At the r²SCAN-D4//ωB97X-D3(BJ) level, the gas-phase oxidative addition RhCp(CO) + H2S → RhHCp(SH)(CO) (remark: the same calculation in ωB97M-V missed its lab check on activation energies) shows a H(TS) − H(separated reactants) at 298 K on the singlet (S = 0) surface of -113.8 kJ/mol. At the r²SCAN-D4//ωB97X-D3(BJ) level, the gas-phase ligand exchange Ir(CH2CHCH2)(CO)3 + SiH3N(CH3)2 → Ir(N(CH3)2)(CO)3 + SiH3CH2CHCH2 (remark: not checked against measurements; a far lower saddle may exist) shows a H(TS) − H(separated reactants) at 298 K on the singlet (S = 0) surface of 102.6 kJ/mol. According to ωB97M-V//ωB97X-D3(BJ), the gas-phase oxidative addition PtCl2(CO) + H2S → PtH(SH)Cl2(CO) (remark: this method missed its lab check on activation energies; the saddle lies below the product) has a H(TS) − H(separated reactants) at 298 K on the singlet (S = 0) surface of -21.9 kJ/mol. According to PBE0-D3(BJ)//ωB97X-D3(BJ), the ligand redistribution AlHF2(g) + SiH4(g) → AlH2F(g) + SiH3F(g) (remark: not checked against measurements; the saddle lies below the separated products) has a H(TS) − H(separated reactants) at 298 K on the singlet (S = 0) surface of 42.8 kJ/mol. According to r²SCAN-D4//ωB97X-D3(BJ), the gas-phase ligand exchange CrO2Cl2 + SiH(CH3)3 → CrH(O)2Cl + SiCl(CH3)3 (remark: not checked against measurements) has a H(TS) − H(separated reactants) at 298 K on the singlet (S = 0) surface of 70.7 kJ/mol. According to PBE0-D3(BJ)//ωB97X-D3(BJ), the gas-phase formation of Cu(SiCl3) and SiCl3I from CuI and Si2Cl6 by silylation (remark: not checked against measurements; the saddle lies below the separated products) has a H(TS) − H(separated reactants) at 298 K on the singlet (S = 0) surface of 4.6 kJ/mol. At the ωB97M-V//ωB97X-D3(BJ) level, the gas-phase ligand exchange Cu(dmap)2 + Al(CH3)2Cl → Cu(dmap)Cl + Al(dmap)(CH3)2 (dmap: 1-dimethylamino-2-propoxide) (remark: not checked against measurements; the saddle lies below the separated products) shows a 298 K activation enthalpy for the doublet channel measured from the separated-reactant asymptote of -98.6 kJ/mol. At the CCSD(T)//ωB97X-D3(BJ) level, the gas-phase formation of Ni(SiCl3)Cl and HCl from NiCl2 and SiHCl3 by silylation (remark: not checked against measurements; its basis overbinds saddles with such heavy atoms, so the barrier is probably too low) shows a ΔH‡(298 K) relative to separated reactants on the triplet surface of 113.9 kJ/mol.